- Mo2Te3S, sheet, +2.4% biaxial strain in its plane: DFT (r2SCAN) average nearest-neighbour interatomic distance 2.583 Å, vertical height h between the lowest and highest atoms 3.672 Å, shortest bond length from S to its first coordination sphere 2.420 Å, longest S–X distance (X = first-shell neighbor) 2.455 Å
- In2GaNAs2 (Imm2), +2.4% biaxial strain in the (010) plane, other dimensions held: DFT (PBE) average nearest-neighbour interatomic distance 2.322 Å, shortest bond length from In to its first coordination sphere 2.216 Å, longest In–X distance (X = first-shell neighbor) 2.216 Å
- hexagonal diamond Si (P6₃/mmc, no. 194), (0001)-plane biaxial strain: +4.5%, cell clamped out of plane: DFT (PBEsol) average nearest-neighbour interatomic distance 2.398 Å, shortest bond length from Si to its first coordination sphere 2.398 Å, longest Si–X distance (X = first-shell neighbor) 2.430 Å
- La₄O₁₂Zr₃ (R3̄, no. 148), shear strain of +1.5% between the [112̄0] and [0001] directions: DFT (PBEsol) average nearest-neighbour interatomic distance 2.137 Å, shortest bond length from La to its first coordination sphere 2.387 Å, longest La–X distance (X = first-shell neighbor) 2.551 Å
- ordered WSe₀.₇₅Te₁.₂₅ (Pm, no. 6), (001)-plane biaxial strain: +1.5%, cell clamped out of plane: r²SCAN+D3(BJ) average nearest-neighbour interatomic distance 2.663 Å, shortest bond length from W to its first coordination sphere 2.534 Å, longest W–X distance (X = first-shell neighbor) 2.880 Å
- ordered PtGe₀.₅Si₀.₅ (Pmc2₁, no. 26), -4.5% strain along [010], no Poisson relaxation: DFT (PBE) average nearest-neighbour interatomic distance 2.437 Å, shortest bond length from Ge to its first coordination sphere 2.490 Å, longest Ge–X distance (X = first-shell neighbor) 2.969 Å
- Lu2TaNbO8 (P2), -2.25% uniaxial strain along [100], other dimensions held: DFT (PBE) average nearest-neighbour interatomic distance 1.968 Å, shortest bond length from Lu to its first coordination sphere 2.250 Å, longest Lu–X distance (X = first-shell neighbor) 2.517 Å
- tetrataenite (FeNi), -3% strain along [110], no Poisson relaxation: DFT (PBEsol) average nearest-neighbour interatomic distance 2.430 Å, shortest bond length from Fe to its first coordination sphere 2.430 Å, longest Fe–X distance (X = first-shell neighbor) 2.483 Å
- Hf4S2Se3Te3 (P3m1), on the lattice of Ti4S2Se3Te3: r²SCAN+rVV10 average nearest-neighbour interatomic distance 2.650 Å, first-shell ⟨d⟩ at the Hf site 2.667 Å
- HLi₄N (I4₁/a, no. 88), (100)-plane biaxial strain: +2%, cell clamped out of plane: DFT (PBEsol) average nearest-neighbour interatomic distance 1.948 Å, shortest bond length from Li to its first coordination sphere 1.934 Å, longest Li–X distance (X = first-shell neighbor) 2.191 Å
- Mo₃S₈Ti (P6̄m2, no. 187), (0001)-plane biaxial strain: -3%, cell clamped out of plane: r²SCAN+D3(BJ) average nearest-neighbour interatomic distance 2.382 Å, shortest bond length from Mo to its first coordination sphere 2.385 Å, longest Mo–X distance (X = first-shell neighbor) 2.386 Å
- BaTaS3 (P63/mmc), on the lattice of BaVS3: DFT (PBEsol) average nearest-neighbour interatomic distance 2.620 Å, average distance from the Ta site to its 6 nearest neighbors 2.451 Å
- Cd₃Se₂SnTe₂ (P4mm, no. 99), +1.6% strain along [110], no Poisson relaxation: rev-vdW-DF2 average nearest-neighbour interatomic distance 2.886 Å, shortest bond length from Se to its first coordination sphere 2.824 Å, longest Se–X distance (X = first-shell neighbor) 3.035 Å
- Ge₂Si₂WZr (Amm2, no. 38), in the unit cell of WMoGe₂Si₂: DFT (PBE) average nearest-neighbour interatomic distance 2.656 Å, average distance from the Zr site to its 10 nearest neighbors 2.689 Å
- C₂TaW (P4/mmm, no. 123), (001)-plane biaxial strain: +2.4%, cell clamped out of plane: DFT (PBEsol) average nearest-neighbour interatomic distance 2.193 Å, shortest bond length from W to its first coordination sphere 2.193 Å, longest W–X distance (X = first-shell neighbor) 2.252 Å
- PdS₂ (Pa3̄, no. 205), in the unit cell of PdSe₂: DFT (PBEsol) average nearest-neighbour interatomic distance 2.252 Å, average distance from the S site to its 4 nearest neighbors 2.481 Å
- Ta3S5Te, sheet, +4% biaxial strain in its plane: DFT (PBE) average nearest-neighbour interatomic distance 2.495 Å, vertical height h between the lowest and highest atoms 3.366 Å, shortest bond length from Ta to its first coordination sphere 2.385 Å, longest Ta–X distance (X = first-shell neighbor) 2.686 Å
- BaO₆Ru₃ (R3m, no. 160), in the unit cell of BaNb₃O₆: DFT (PBEsol) average nearest-neighbour interatomic distance 1.981 Å, average distance from the Ru site to its 6 nearest neighbors 2.208 Å
- MoNbW₂ (Pmmm, no. 47), (001)-plane biaxial strain: -1.5%, cell clamped out of plane: DFT (PBE) average nearest-neighbour interatomic distance 2.726 Å, shortest bond length from Nb to its first coordination sphere 2.726 Å, longest Nb–X distance (X = first-shell neighbor) 2.769 Å
- AgLiO₆Ta₂ (R3, no. 146), (0001)-plane biaxial strain: -1.5%, cell clamped out of plane: DFT (PBEsol) average nearest-neighbour interatomic distance 1.982 Å, shortest bond length from Ta to its first coordination sphere 1.935 Å, longest Ta–X distance (X = first-shell neighbor) 2.032 Å
- ordered Cd₀.₅Hg₀.₅S (P3m1, no. 156), +2% strain along [112̄0], no Poisson relaxation: DFT (PBEsol) average nearest-neighbour interatomic distance 2.551 Å, shortest bond length from S to its first coordination sphere 2.545 Å, longest S–X distance (X = first-shell neighbor) 2.569 Å
- AgAu₂Pd (P6̄m2, no. 187), in the unit cell of Au₂AgIn: DFT (PBE) average nearest-neighbour interatomic distance 2.913 Å, average distance from the Pd site to its 12 nearest neighbors 2.995 Å
- ZrTi3O8 (P2/m), -3% biaxial strain in the (010) plane, other dimensions held: DFT (r2SCAN) average nearest-neighbour interatomic distance 1.919 Å, shortest bond length from O to its first coordination sphere 1.897 Å, longest O–X distance (X = first-shell neighbor) 2.053 Å
- B31 NiSi, (001)-plane biaxial strain: +1.6%, cell clamped out of plane: DFT (PBEsol) average nearest-neighbour interatomic distance 2.285 Å, shortest bond length from Si to its first coordination sphere 2.285 Å, longest Si–X distance (X = first-shell neighbor) 2.717 Å
- AgCo₃Ni₂ (P3̄m1, no. 164), in the unit cell of Co₃Ni₂Cu: DFT (PBE) average nearest-neighbour interatomic distance 2.428 Å, average distance from the Ag site to its 12 nearest neighbors 2.586 Å
- CaCdO₆Si₂ (C2/c, no. 15), in the unit cell of CaZnSi₂O₆: DFT-LDA average nearest-neighbour interatomic distance 1.711 Å, average distance from the Cd site to its 6 nearest neighbors 2.164 Å
- AsBiK₄Zn (R3m, no. 160), (101̄0)-plane biaxial strain: +1%, cell clamped out of plane: DFT (PBE) average nearest-neighbour interatomic distance 3.061 Å, shortest bond length from As to its first coordination sphere 2.321 Å, longest As–X distance (X = first-shell neighbor) 2.321 Å
- Pb2SSe, sheet, -1.5% biaxial strain in its plane: DFT (PBEsol) average nearest-neighbour interatomic distance 2.737 Å, vertical height h between the lowest and highest atoms 2.797 Å, shortest bond length from Pb to its first coordination sphere 2.683 Å
- ordered W₀.₈Mo₀.₂ (R3̄m, no. 166), (0001)-plane biaxial strain: +2%, cell clamped out of plane: DFT (PBEsol) average nearest-neighbour interatomic distance 2.728 Å, shortest bond length from W to its first coordination sphere 2.727 Å, longest W–X distance (X = first-shell neighbor) 2.776 Å
- MoNbSSe₃ (P3m1, no. 156), +2% strain along [11̄00], no Poisson relaxation: PBE+D3(BJ) average nearest-neighbour interatomic distance 2.522 Å, shortest bond length from Se to its first coordination sphere 2.546 Å, longest Se–X distance (X = first-shell neighbor) 2.586 Å
- AgBiNi₃ (P6̄m2, no. 187), in the unit cell of Ni₃InBi: DFT (PBE) average nearest-neighbour interatomic distance 2.552 Å, average distance from the Ag site to its 8 nearest neighbors 2.754 Å
- As₂Se₃, isolated sheet: DFT (PBEsol) average nearest-neighbour interatomic distance 2.405 Å, vertical height h between the lowest and highest atoms 5.263 Å, length of lattice vector a 5.599 Å, b 8.414 Å, average distance from the Se site to its 2 nearest neighbors 2.422 Å